First-principles data

Be in P63/mmc, extrinsic stacking fault on (0001) by DFT-r2SCAN (remark: not checked against measurements) -> fault energy per unit area 835 mJ/m², unrelaxed fault energy 883 mJ/m²
cubic AlAs in F-43m, (110) antiphase boundary, after sliding sideways from the ideal structure, with 2×10²⁰ free holes per cm³ by LDA on r²SCAN geometries (remark: not checked against measurements) -> fault energy per unit area 848 mJ/m²
cubic InP in F-43m, intrinsic SF on (111), in a short supercell by PBEsol on r²SCAN geometries (remark: the same calculation in r2SCAN missed its lab check on alloys) -> fault energy per unit area 18.6 mJ/m²
GaP in F-43m, intrinsic stacking fault on (111), with 10×10²⁰ free electrons per cm³ by DFT-r2SCAN (remark: not checked against measurements) -> fault energy per unit area 32.8 mJ/m²
SiC in F-43m, intrinsic stacking fault on (111), with 10×10²⁰ free electrons per cm³ by PBEsol on r²SCAN geometries (remark: not checked against measurements) -> fault energy per unit area 59.2 mJ/m²
cubic ZnSe in F-43m, (110) antiphase boundary, after sliding sideways from the ideal structure, under 3% tensile strain along the plane's normal, counting the work against that constant stress by PBEsol on r²SCAN geometries (remark: not checked against measurements) -> fault energy per unit area 1707 mJ/m²
hexagonal Ti in P6_3/mmc, extrinsic stacking fault (ESF) on (0001) by RPBE on r²SCAN geometries (remark: not checked against measurements) -> fault energy per unit area 416 mJ/m²
TiAl in P4/mmm, superlattice extrinsic stacking fault on (111), with a shift of 1/6[11-2] on each of two neighbouring planes by RPBE on r²SCAN geometries (remark: the same calculation in r2SCAN missed its lab check) -> fault energy per unit area 152 mJ/m²
cubic Ru in Fm-3m, intrinsic SF on (111), under 2% tensile biaxial strain in the plane by LDA on r²SCAN geometries (remark: not checked against measurements) -> fault energy per unit area -744 mJ/m²
cubic GaAs in F-43m, embedded four-layer slab with hexagonal stacking on (111), both faces together by LDA on r²SCAN geometries (remark: not checked against measurements) -> fault energy per unit area 107 mJ/m²
cubic CdTe in F-43m, (110) antiphase boundary, after sliding sideways from the ideal structure, under 3% tensile strain along the plane's normal, counting the work against that constant stress by HSE06 on r²SCAN geometries (remark: not checked against measurements) -> fault energy per unit area 971 mJ/m²
hexagonal Zr in P6_3/mmc, extrinsic stacking fault (ESF) on (0001) by LDA on r²SCAN geometries (remark: not checked against measurements) -> fault energy per unit area 229 mJ/m²
cubic C in Fd-3m, (111) coherent twin boundary, under 3% tensile strain along the plane's normal, counting the work against that constant stress by DFT-r2SCAN (remark: not checked against measurements) -> fault energy per unit area 34.1 mJ/m²
Os in P63/mmc, I1 stacking fault on (0001), under 3% tensile strain along the plane's normal, counting the work against that constant stress by DFT-r2SCAN (remark: not checked against measurements) -> fault energy per unit area 329 mJ/m²
hexagonal InN in P6_3mc, deformation-type intrinsic stacking fault (I2) on (0001), under 2% tensile biaxial strain in the plane by PBEsol on r²SCAN geometries (remark: not checked against measurements) -> fault energy per unit area 92.5 mJ/m²
cubic AlSb in F-43m, (112) antiphase boundary, mean of two inequivalent boundaries by PBEsol on r²SCAN geometries (remark: not checked against measurements; the two boundaries charge each other, so it depends on their spacing) -> fault energy per unit area 530 mJ/m²
hexagonal AlN in P6_3mc, deformation-type intrinsic stacking fault (I2) on (0001), under 2% tensile biaxial strain in the plane by HSE06 on r²SCAN geometries (remark: not checked against measurements) -> fault energy per unit area 306 mJ/m²
GaN in P63mc, inversion domain boundary of the type IDB* on (11-20) by PBEsol on r²SCAN geometries (remark: not checked against measurements) -> fault energy per unit area 373 mJ/m²
hexagonal ZnO in P6_3mc, (10-10) IDB*, with 10×10²⁰ free electrons per cm³ by DFT-r2SCAN (remark: not checked against measurements) -> fault energy per unit area 173 mJ/m²
I2 basal stacking fault on (0001) in an hcp Ti0.917Al0.083 random solid solution, without segregation by RPBE on r²SCAN geometries (remark: the same calculation in r2SCAN missed its lab check) -> stacking fault energy (SFE) 183 mJ/m²
cubic ZnTe in F-43m, intrinsic SF on (111) by r²SCAN with an RPA correction -> fault energy per unit area 17.2 mJ/m²
cubic NiGa in Pm-3m, (110) antiphase boundary, with a shift of 1/2[1-11], after sliding sideways from the ideal structure by DFT-r2SCAN (remark: this method missed its lab check) -> fault energy per unit area 222 mJ/m²
cubic InAs in F-43m, embedded four-layer slab with hexagonal stacking on (111), both faces together by HSE06 on r²SCAN geometries (remark: not checked against measurements; the cell has little or no gap) -> fault energy per unit area 53.8 mJ/m²
cubic CoAl in Pm-3m, (110) antiphase boundary, with a shift of 1/2[1-11], after sliding sideways from the ideal structure, under 3% compressive strain along the plane's normal, counting the work against that constant stress by DFT-r2SCAN (remark: this method missed its lab check) -> fault energy per unit area 1455 mJ/m²